According to r2SCAN, Am$_2$O$_2$Cl (space group P$\bar{3}$m1) has a spectral reflectance R(λ) at 450 nm of 17 %, a spectral reflectance R(λ) at 550 nm of 16 %, a spectral reflectance R(λ) at 633 nm of 15 % and a spectral reflectance R(λ) at 650 nm of 15 %.
At the r2SCAN level, MnCoRuAl (space group F$\bar{4}$3m) shows a spectral reflectance R(λ) at 450 nm of 52 %, a spectral reflectance R(λ) at 550 nm of 52 %, a spectral reflectance R(λ) at 633 nm of 53 % and a spectral reflectance R(λ) at 650 nm of 52 %.
At the r2SCAN+rVV10 level, La8Ge3Te4S (space group R-3m) shows a spectral reflectance R(λ) at 450 nm of 31 %, a spectral reflectance R(λ) at 550 nm of 30 %, a spectral reflectance R(λ) at 633 nm of 30 % and a spectral reflectance R(λ) at 650 nm of 30 %.
At the r2SCAN level, Ba$_2$Pd (space group Pnma) shows a spectral reflectance R(λ) at 450 nm of 39 %, a spectral reflectance R(λ) at 550 nm of 38 %, a spectral reflectance R(λ) at 633 nm of 36 % and a spectral reflectance R(λ) at 650 nm of 39 %.
At the r2SCAN level, SrGa$_2$Al (space group Pnma) shows a spectral reflectance R(λ) at 450 nm of 56 %, a spectral reflectance R(λ) at 550 nm of 55 %, a spectral reflectance R(λ) at 633 nm of 50 % and a spectral reflectance R(λ) at 650 nm of 50 %.
According to r2SCAN+rVV10, ScZrTe$_3$ (space group C2/m) has a spectral reflectance R(λ) at 450 nm of 38 %, a spectral reflectance R(λ) at 550 nm of 39 %, a spectral reflectance R(λ) at 633 nm of 39 % and a spectral reflectance R(λ) at 650 nm of 39 %.
At the r2SCAN level, V$_2$Rh$_3$Ir$_3$ (space group Amm2) shows a spectral reflectance R(λ) at 450 nm of 71 %, a spectral reflectance R(λ) at 550 nm of 70 %, a spectral reflectance R(λ) at 633 nm of 68 % and a spectral reflectance R(λ) at 650 nm of 68 %.
At the r2SCAN level, VMn$_3$Co$_4$ (space group I4/mmm) shows a spectral reflectance R(λ) at 450 nm of 54 %, a spectral reflectance R(λ) at 550 nm of 59 %, a spectral reflectance R(λ) at 633 nm of 60 % and a spectral reflectance R(λ) at 650 nm of 60 %.
At the r2SCAN level, ordered BaZn$_2$Ga$_{1.5}$Al$_{0.5}$ (space group P$\bar{4}$m2) shows a spectral reflectance R(λ) at 450 nm of 55 %, a spectral reflectance R(λ) at 550 nm of 54 %, a spectral reflectance R(λ) at 633 nm of 50 % and a spectral reflectance R(λ) at 650 nm of 50 %.
At the r2SCAN level, IrPdCuGa (space group F$\bar{4}$3m) shows a spectral reflectance R(λ) at 450 nm of 54 %, a spectral reflectance R(λ) at 550 nm of 52 %, a spectral reflectance R(λ) at 633 nm of 55 % and a spectral reflectance R(λ) at 650 nm of 55 %.
According to r2SCAN, YbPdAuSi2 (space group I-4m2) has a spectral reflectance R(λ) at 450 nm of 38 %, a spectral reflectance R(λ) at 550 nm of 48 %, a spectral reflectance R(λ) at 633 nm of 53 % and a spectral reflectance R(λ) at 650 nm of 56 %.
According to r2SCAN, Y$_6$Ir$_2$Ga (space group Immm) has a spectral reflectance R(λ) at 450 nm of 49 %, a spectral reflectance R(λ) at 550 nm of 54 %, a spectral reflectance R(λ) at 633 nm of 53 % and a spectral reflectance R(λ) at 650 nm of 54 %.